When Na3PS4 (001) (space group I-43m) (6.9 Å film) is calculated with GGA-PBEsol, the mean distance to the closest neighbouring atom is 2.333 Å, the distance between the top and bottom atomic planes of the slab is 6.131 Å and the shortest interatomic distance is 2.041 Å.

When ordered Sc0.8In0.2N (110) (space group I4/mmm) (4.6 Å film) is calculated with GGA-PBE, the mean distance to the closest neighbouring atom is 2.156 Å, the distance between the top and bottom atomic planes of the slab is 2.413 Å and the shortest interatomic distance is 2.121 Å.

When the (11-20) surface of MoSiC2 (space group R3m) (7.8 Å film) is calculated with GGA-PBE, the mean distance to the closest neighbouring atom is 1.895 Å, the distance between the top and bottom atomic planes of the slab is 6.488 Å and the shortest interatomic distance is 1.813 Å.

When a film, in (110) orientation, of Au-Cu compound AuCu (about 10 Å thick, with Ga for the outermost Au) is calculated with GGA-PBE, the mean distance to the closest neighbouring atom is 2.699 Å, the distance between the outermost atomic planes is 8.025 Å and the distance from a substituted site to the nearest host atom in the film is 2.721 Å.